Simulation summary

Compound; Symmetry; System; Functional; Remark; Result
Sc₃SiSe₂; Immm, no. 71; -; r²SCAN; -; DOS within ~0.4 eV of E_F 0.335 states/eV per atom
Na₂TlFeO₄; P2/m, no. 10; -; HSE; -; "length of lattice vector a 5.561 Å; b 3.192 Å; c 5.734 Å"
Sc₂Co₃Si; P6₃/mmc, no. 194; substitutional indium impurity at the silicon site (In_Si), 1/6 substitution; DFT-LDA; doubtful: it includes the strain energy of another functional's geometry; energy of substitution 2.38 eV
In4GaAlP6; P3m1; neutral In vacancy (site 1 of 4), 48-atom cell, from the pure elements; LAK; doubtful: it includes the strain energy of another functional's geometry; formation energy E_f 4.72 eV